First-principles data

crystal & system & theory & remark & result \\
\hline
freestanding (010)-oriented HfO2 thin film 2 cation layers thick, cut from the ferroelectric orthorhombic Pca2_1 phase & polar axis c, in-plane lattice relaxed, with areas as cut, bare & r²SCAN+rVV10 & not checked against measurements; the film left that phase as it relaxed, and what it became depends on the search & ⟨q_Bader⟩ of cations in cation layer 1 (surface layer = 1, average of both faces) 2.56 e \\
free-standing (011) slab of antipolar orthorhombic (Pbca) ZrO2 with 8 cation layers & indexed on a 10.1 × 5.3 × 5.1 Å cell, bare & r²SCAN+rVV10 & not checked against measurements & ⟨q_Bader⟩ of cations in cation layer 1 (surface layer = 1, average of both faces) 2.58 e; ⟨q_Bader⟩ of cations in cation layer 2 (surface layer = 1, average of both faces) 2.66 e; ⟨q_Bader⟩ of cations in cation layer 3 (surface layer = 1, average of both faces) 2.68 e; ⟨q_Bader⟩ of cations in cation layer 4 (surface layer = 1, average of both faces) 2.68 e \\
freestanding (011)-oriented Hf0.5Zr0.5O2 thin film 8 cation layers thick, cut from the ferroelectric orthorhombic Pca2_1 phase & polar axis c, Hf and Zr in alternate planes, with 1 × (F⁻ added on the positive face and O replaced by F on the negative face) per 37 Å² cell & r²SCAN+rVV10 & not checked against measurements & layer-averaged cation Bader charge (cation layer 1, numbered from the positive face of the polarisation) 2.63 e; layer-averaged cation Bader charge (cation layer 2, numbered from the positive face of the polarisation) 2.65 e; layer-averaged cation Bader charge (cation layer 3, numbered from the positive face of the polarisation) 2.67 e; layer-averaged cation Bader charge (cation layer 4, numbered from the positive face of the polarisation) 2.67 e; layer-averaged cation Bader charge (cation layer 5, numbered from the positive face of the polarisation) 2.67 e; layer-averaged cation Bader charge (cation layer 6, numbered from the positive face of the polarisation) 2.67 e \\